Calculated properties

Calculations on moissanite-6H (carborundum) (initial space group P63mc) with PBEsol yield an E − E(R3m) of -0.71 meV atom⁻¹.

Calculations on Cd2SeTe (P3m1) with AM05 (remark: doubtful: it includes the strain energy of another functional's geometry) yield an E − E(R3m) of 2.53 meV atom⁻¹.

With r²SCAN, we obtain for cubic lead(II) titanate (remark: doubtful: it includes the strain energy of another functional's geometry) an E − E(R3m) of 12.76 meV atom⁻¹.

With MACE-MPA-0 (machine-learned potential), we obtain for cubic BaTiO3 (Pm-3m) an E − E(R3m) of 12.97 meV atom⁻¹.